Computed values

GaSeF (C2/m) / DFT-r2SCAN (remark: doubtful: it includes the strain energy of another functional's geometry) / formation energy per atom -1.56 eV atom⁻¹
ordered AgSn1.5Si0.5As3 (P1) / DFT-PBEsol / formation energy per atom 0.02 eV atom⁻¹
CuNb (Pm-3m) / DFT (LDA) / formation energy per atom 0.20 eV atom⁻¹
Zr2BAs (Cmcm) / rev-vdW-DF2 (remark: doubtful: it includes the strain energy of another functional's geometry) / formation energy per atom -0.82 eV atom⁻¹
ScAsS (P4/nmm) / DFT-HSE06 (remark: doubtful: it includes the strain energy of another functional's geometry) / formation energy per atom -1.49 eV atom⁻¹
BaCu2FeS4 (I-42m) / DFT-PBEsol / formation energy per atom -0.69 eV atom⁻¹
Fe6GaIn (P4/mmm) / BEEF-vdW / formation energy per atom 0.02 eV atom⁻¹
V5RhIn2 (P-4m2) / MS2 (remark: doubtful: it includes the strain energy of another functional's geometry) / formation energy per atom -0.06 eV atom⁻¹
Co6Zn2CdSi3 (Cmmm) / DFT-HSE06 (remark: doubtful: it includes the strain energy of another functional's geometry) / formation energy per atom -0.04 eV atom⁻¹
Fe2Pt2Ni5 (C2/m) / DFT-r2SCAN (remark: doubtful: it includes the strain energy of another functional's geometry) / formation energy per atom -0.08 eV atom⁻¹
BaMgS2 (Pmmn) / MACE-MPA-0 (machine-learned potential) / formation energy per atom -1.75 eV atom⁻¹
Co4PtNi4 (I4/mmm) / rMS-RPBEl (remark: doubtful: it includes the strain energy of another functional's geometry) / formation energy per atom -0.06 eV atom⁻¹